formula; symmetry; system; theory; remark; result
ScAl; Pm-3m; Ti diffusion via vacancies, substitutional on the Sc site, paired with a Sc vacancy, chemical potentials limited by the elemental phases or spontaneous vacancy formation, competing compounds neglected; PBEsol on r²SCAN geometries; "the same calculation in r2SCAN missed its lab check; the whole cell distorts, so it may depend on the cell's size; diffusion in real samples may be far faster"; "activation energy of diffusion with equilibrium vacancies (Sc-rich) 3.00 eV; activation energy of diffusion with equilibrium vacancies (Al-rich) 2.06 eV"
Nb; Im-3m; Y migration by the vacancy mechanism, on Nb's site, paired with a vacancy of Nb; optB86b-vdW on r²SCAN geometries; the same calculation in r2SCAN missed its lab check on differences between solutes; "activation energy of diffusion with equilibrium vacancies 2.79 eV; activation energy of diffusion at a fixed vacancy concentration -0.01 eV"
RuSi (ruthenium monosilicide); Pm-3m; Fe diffusion via vacancies, substitutional on the Ru site, paired with a Ru vacancy, chemical potentials limited by the elemental phases or spontaneous vacancy formation, competing compounds neglected; RPBE on r²SCAN geometries; "the same calculation in r2SCAN missed its lab check; an upper bound; diffusion in real samples may be far faster"; "activation energy of diffusion with equilibrium vacancies (Ru-rich) 4.59 eV; activation energy of diffusion with equilibrium vacancies (Si-rich) 4.12 eV"